Within MACE-MPA-0 (machine-learned potential), VTi2HfSi4 (space group No. 25) is found to have a lowest optical-branch frequency at the BZ center (negative for an imaginary mode) of 20.69 cm⁻¹.
TiO2 (space group No. 227) (-2.25% biaxial strain in the (110) plane, other dimensions held) was studied in DFT-PBEsol, where its lowest optical-branch frequency at the BZ center (negative for an imaginary mode) equals -128.6 cm⁻¹, its mean high-frequency relative permittivity equals 3.193 and its n_avg (long-wavelength limit, mean over directions) equals 1.787. When unstrained TiO2 (anatase, I41/amd) is measured, the refractive index is 2.6 (at 589 nm, single listed index). When unstrained TiO2 (rutile, P42/mnm) is measured, the electronic permittivity is 7.37 (weighted mean over directions).